DFT results

According to HSE06, the (110) surface of monoclinic zinc molybdenum oxide (ZnMoO4) (P2/c) (d_slab = 7.2 Å) has a computed min. direct gap of 4.325 eV. As measured, bulk ZnMoO4 (wolframite, P2/c) has a band gap of 3.22 eV.

According to HSE06, orthorhombic Ag5CuSn2 (Fmm2) has a near-Fermi-level density of states (DOS, window half-width ≈ 0.4 eV) of 0.235 states/eV per atom.

At the HISS level, a (10-11)-oriented rhombohedral Sn4SbP2 surface (R-3m) (d_slab = 10.5 Å) shows a near-Fermi-level density of states (DOS, window half-width ≈ 0.2 eV) of 0.318 states/eV per atom.

According to optPBE-vdW, an ultrathin sheet of MnTeMoO6 has an ionisation energy of 5.98 eV.